Calculated properties

Q: What does r²SCAN give for a Ga atom (bonded to 5 O; 2.42 Å from the defect) at interstitial H (charge -1; as a hydroxyl; nearest metals Ga at 2.4 Å, In at 2.6 Å, In at 2.6 Å, Ga at 2.8 Å and In at 2.9 Å) in amorphous InGaO_x (In/Ga = 2/1) (remark: not checked against measurements; a learned potential made the glass; metals trap two of the electrons, and in HSE06 such forms are almost never as stable as charge +1; without the cell's charged background, about 0.2 eV higher per unit of positive charge; with the core hole its sign may differ)?
A: The Ga 1s binding energy shift in the initial-state approximation, relative to the Ga mean in the pristine film is 0.15 eV and the initial-state chemical shift of the Ga 1s XPS binding energy from the same atom's defect-free value is 0.23 eV.

Task: estimate the r²SCAN result for a Ga atom (bonded to 5 O; 3.72 Å from the defect) at interstitial H (charge -1; as H on metal; nearest metals Ga at 1.6 Å, Ga at 2.0 Å, Ga at 2.7 Å, Ga at 2.8 Å and Ga at 3.2 Å) in a-Ga<sub>2</sub>O<sub>3</sub> (remark: not checked against measurements; a learned potential made the glass; usually not the lowest form at this charge; without the cell's charged background, about 0.2 eV higher per unit of positive charge; with the core hole its sign may differ).
Answer: Ga 1s binding energy shift in the initial-state approximation, relative to the Ga mean in the pristine film -0.40 eV and initial-state chemical shift of the Ga 1s XPS binding energy from the same atom's defect-free value -0.25 eV

Task: estimate the r²SCAN result for a Ga atom (bonded to 4 O; 2.65 Å from the defect) at interstitial H (charge +1; as a hydroxyl; nearest metals Zn at 2.4 Å, Zn at 2.4 Å, Ga at 2.7 Å, In at 2.9 Å and Zn at 3.4 Å) in low-density amorphous InGaZnO<sub>4</sub> (4.75 g/cm³) (remark: not checked against measurements; a learned potential made the glass; without the cell's charged background, about 0.2 eV higher per unit of positive charge; with the core hole its sign may differ).
Answer: Ga 1s binding energy shift in the initial-state approximation, relative to the Ga mean in the pristine film 0.44 eV and initial-state chemical shift of the Ga 1s XPS binding energy from the same atom's defect-free value 0.23 eV

Q: What does r²SCAN give for a Ga atom (bonded to 4 O; 3.92 Å from the defect) at an O vacancy holding one H (charge +1; as H on metal; the missing O was bonded to 3 In; nearest metals In at 2.1 Å, In at 2.2 Å, In at 2.3 Å, In at 3.5 Å and In at 3.8 Å) in amorphous In-Ga-Zn oxide (In:Ga:Zn = 10:1:1) (remark: not checked against measurements; a learned potential made the glass; without the cell's charged background, about 0.2 eV higher per unit of positive charge; with the core hole its sign may differ)?
A: The Ga 1s binding energy shift in the initial-state approximation, relative to the Ga mean in the pristine film is 0.20 eV and the initial-state chemical shift of the Ga 1s XPS binding energy from the same atom's defect-free value is 0.05 eV.

Q: What does r²SCAN give for a Ga atom (bonded to 5 O; 3.81 Å from the defect) at interstitial H (charge +1; as a hydroxyl; nearest metals Ga at 2.3 Å, Zn at 2.5 Å, Ga at 2.5 Å, Ga at 2.5 Å and Zn at 2.8 Å) in amorphous In-Ga-Zn oxide (In:Ga:Zn = 1:4:1) (remark: not checked against measurements; a learned potential made the glass; without the cell's charged background, about 0.2 eV higher per unit of positive charge; with the core hole its sign may differ)?
A: The Ga 1s binding energy shift in the initial-state approximation, relative to the Ga mean in the pristine film is 0.42 eV and the initial-state chemical shift of the Ga 1s XPS binding energy from the same atom's defect-free value is 0.00 eV.

Q: What does r²SCAN give for a Ga atom (bonded to 4 O; 3.34 Å from the defect) at interstitial H (charge -1; as H on metal; nearest metals Zn at 1.7 Å, Zn at 1.9 Å, Zn at 2.3 Å, Zn at 2.8 Å and Zn at 3.0 Å) in amorphous GaZnO_x (Ga/Zn = 1/1) (remark: not checked against measurements; a learned potential made the glass; usually not the lowest form at this charge; includes a lasting rearrangement of the glass; without the cell's charged background, about 0.2 eV higher per unit of positive charge; with the core hole its sign may differ)?
A: The Ga 1s binding energy shift in the initial-state approximation, relative to the Ga mean in the pristine film is 0.16 eV and the initial-state chemical shift of the Ga 1s XPS binding energy from the same atom's defect-free value is 0.03 eV.

Task: estimate the r²SCAN result for a Ga atom (bonded to 5 O; 3.56 Å from the defect) at an O vacancy holding one H (charge -1; as H on metal; the missing O was bonded to 3 Ga; nearest metals Ga at 2.1 Å, Ga at 2.2 Å, Ga at 2.3 Å, Ga at 3.1 Å and Ga at 3.7 Å) in amorphous InGaO_x (In/Ga = 1/5) (remark: not checked against measurements; a learned potential made the glass; metals trap two of the electrons, and in HSE06 such forms are almost never as stable as charge +1; includes a lasting rearrangement of the glass; without the cell's charged background, about 0.2 eV higher per unit of positive charge; with the core hole its sign may differ).
Answer: Ga 1s binding energy shift in the initial-state approximation, relative to the Ga mean in the pristine film -0.03 eV and initial-state chemical shift of the Ga 1s XPS binding energy from the same atom's defect-free value -0.21 eV

Q: What does r²SCAN give for a Ga atom (bonded to 5 O; 3.32 Å from the defect) at interstitial H (charge +1; as a hydroxyl; nearest metals Ga at 2.5 Å, Ga at 2.5 Å, In at 2.6 Å, Ga at 2.9 Å and Ga at 3.3 Å) in amorphous phase of In-Ga-Zn-O with 1:2:1 cation stoichiometry (remark: not checked against measurements; a learned potential made the glass; without the cell's charged background, about 0.2 eV higher per unit of positive charge; with the core hole its sign may differ)?
A: The Ga 1s binding energy shift in the initial-state approximation, relative to the Ga mean in the pristine film is -0.10 eV and the initial-state chemical shift of the Ga 1s XPS binding energy from the same atom's defect-free value is -0.05 eV.

Task: estimate the r²SCAN result for a Ga atom (bonded to 4 O; to 5 O without the defect; 2.84 Å from the defect) at an O vacancy (charge +2; the missing O was bonded to 3 Ga; nearest metals Ga at 2.3 Å, Ga at 2.3 Å, Ga at 2.6 Å, Ga at 2.8 Å and Ga at 3.5 Å) in amorphous Ga-Zn oxide (Ga:Zn = 5:1) (remark: not checked against measurements; a learned potential made the glass; without the cell's charged background, about 0.2 eV higher per unit of positive charge; with the core hole its sign may differ).
Answer: Ga 1s binding energy shift in the initial-state approximation, relative to the Ga mean in the pristine film 0.20 eV and initial-state chemical shift of the Ga 1s XPS binding energy from the same atom's defect-free value 0.14 eV

Task: estimate the r²SCAN result for a Ga atom (bonded to 4 O; 2.74 Å from the defect) at an O vacancy holding one H (charge -1; as H on metal; the missing O was bonded to 1 Ga and 2 Zn; nearest metals Zn at 1.6 Å, Zn at 1.7 Å, Zn at 2.1 Å, Zn at 2.2 Å and Zn at 3.3 Å) in amorphous In-Ga-Zn oxide (In:Ga:Zn = 1:1:4) (remark: not checked against measurements; a learned potential made the glass; it may ionize in a larger cell; metals trap two of the electrons, and in HSE06 such forms are almost never as stable as charge +1; includes a lasting rearrangement of the glass; without the cell's charged background, about 0.2 eV higher per unit of positive charge; with the core hole its sign may differ).
Answer: Ga 1s binding energy shift in the initial-state approximation, relative to the Ga mean in the pristine film -0.07 eV and initial-state chemical shift of the Ga 1s XPS binding energy from the same atom's defect-free value -0.14 eV

Q: What does r²SCAN give for a Ga atom (bonded to 4 O; 2.91 Å from the defect) at an O vacancy holding one H (charge +1; as H on metal; the missing O was bonded to 2 In and 1 Zn; nearest metals In at 1.9 Å, Zn at 2.3 Å, In at 2.6 Å, Ga at 2.9 Å and Ga at 3.3 Å) in amorphous phase of In-Ga-Zn-O with 3:2:1 cation stoichiometry (remark: not checked against measurements; a learned potential made the glass; includes a lasting rearrangement of the glass; without the cell's charged background, about 0.2 eV higher per unit of positive charge; with the core hole its sign may differ)?
A: The Ga 1s binding energy shift in the initial-state approximation, relative to the Ga mean in the pristine film is 0.30 eV and the initial-state chemical shift of the Ga 1s XPS binding energy from the same atom's defect-free value is 0.14 eV.

Q: What does r²SCAN give for a Ga atom (bonded to 5 O; 3.51 Å from the defect) at an O vacancy holding one H (charge -1; as H on metal; the missing O was bonded to 1 Ga and 2 Zn; nearest metals In at 1.6 Å, In at 1.8 Å, Zn at 1.9 Å, Zn at 3.5 Å and In at 3.6 Å) in amorphous phase of In-Ga-Zn-O with 5:1:3 cation stoichiometry (remark: not checked against measurements; a learned potential made the glass; it may ionize in a larger cell; metals trap two of the electrons, and in HSE06 such forms are almost never as stable as charge +1; without the cell's charged background, about 0.2 eV higher per unit of positive charge; with the core hole its sign may differ)?
A: The Ga 1s binding energy shift in the initial-state approximation, relative to the Ga mean in the pristine film is 0.11 eV and the initial-state chemical shift of the Ga 1s XPS binding energy from the same atom's defect-free value is -0.10 eV.

Task: estimate the r²SCAN result for a Ga atom (bonded to 4 O; 3.65 Å from the defect) at interstitial H (charge -1; as a hydroxyl; nearest metals Zn at 2.4 Å, Zn at 2.5 Å, Ga at 2.5 Å, Zn at 2.8 Å and In at 3.1 Å) in amorphous phase of In-Ga-Zn-O with 1:3:2 cation stoichiometry (remark: not checked against measurements; a learned potential made the glass; metals trap two of the electrons, and in HSE06 such forms are almost never as stable as charge +1; includes a lasting rearrangement of the glass; without the cell's charged background, about 0.2 eV higher per unit of positive charge; with the core hole its sign may differ).
Answer: Ga 1s binding energy shift in the initial-state approximation, relative to the Ga mean in the pristine film -0.11 eV and initial-state chemical shift of the Ga 1s XPS binding energy from the same atom's defect-free value -0.06 eV

Task: estimate the r²SCAN result for a Ga atom (bonded to 4 O and 1 H; to 4 O without the defect; 1.78 Å from the defect) at an O vacancy holding one H (charge -1; as H on metal; the missing O was bonded to 2 Ga and 1 Zn; nearest metals In at 1.8 Å, Zn at 2.1 Å, Ga at 2.7 Å, In at 3.0 Å and Ga at 3.1 Å) in amorphous phase of In-Ga-Zn-O with 1:1:2 cation stoichiometry (remark: not checked against measurements; a learned potential made the glass; it may ionize in a larger cell; metals trap two of the electrons, and in HSE06 such forms are almost never as stable as charge +1; without the cell's charged background, about 0.2 eV higher per unit of positive charge; with the core hole its sign may differ).
Answer: Ga 1s binding energy shift in the initial-state approximation, relative to the Ga mean in the pristine film 0.30 eV and initial-state chemical shift of the Ga 1s XPS binding energy from the same atom's defect-free value 0.11 eV

Q: What does r²SCAN give for a Ga atom (bonded to 5 O; 3.37 Å from the defect) at an O vacancy holding one H (charge -1; as H on metal; the missing O was bonded to 1 Ga and 2 Zn; nearest metals Zn at 1.6 Å, Ga at 1.6 Å, Zn at 2.2 Å, Zn at 2.6 Å and In at 3.3 Å) in amorphous phase of In-Ga-Zn-O with 2:1:1 cation stoichiometry (remark: not checked against measurements; a learned potential made the glass; the structure isn't a minimum in HSE06; it may ionize in a larger cell; metals trap two of the electrons, and in HSE06 such forms are almost never as stable as charge +1; without the cell's charged background, about 0.2 eV higher per unit of positive charge; with the core hole its sign may differ)?
A: The Ga 1s binding energy shift in the initial-state approximation, relative to the Ga mean in the pristine film is -0.42 eV and the initial-state chemical shift of the Ga 1s XPS binding energy from the same atom's defect-free value is -0.03 eV.

Task: estimate the r²SCAN result for a Ga atom (with a share of the trapped electrons; neighbours O at 1.84, 1.91 and 1.92 Å; nearest metal In at 2.62 Å; 1.52 Å from the defect) at an O vacancy (charge 0; the missing O was bonded to 2 In and 1 Ga; nearest metals Ga at 1.5 Å, In at 1.7 Å, In at 2.7 Å, Ga at 3.1 Å and Ga at 3.2 Å) in amorphous In-Ga oxide (In:Ga = 1:1) (remark: not checked against measurements; a learned potential made the glass; with the core hole its sign may differ).
Answer: Ga 1s binding energy shift in the initial-state approximation, relative to the Ga mean in the pristine film 0.24 eV and initial-state chemical shift of the Ga 1s XPS binding energy from the same atom's defect-free value 0.21 eV